Calculated properties

Cd2SnGeP4 in Fmm2
functional: r²SCAN
remark: doubtful: it includes the strain energy of another functional's geometry
total energy with respect to the I-4-ordered phase: 42.24 meV atom⁻¹

CuHg2GaSe4 in Fmm2
functional: r²SCAN
total energy with respect to the I-4-ordered phase: 14.46 meV atom⁻¹

CuGaSiSe4 in Ama2
functional: PBEsol
total energy with respect to the I-4-ordered phase: 44.33 meV atom⁻¹

ordered Al2SiSe0.5S0.5 in Aem2
functional: PBE0
remark: doubtful: it includes the strain energy of another functional's geometry
total energy with respect to the I-4-ordered phase: 33.35 meV atom⁻¹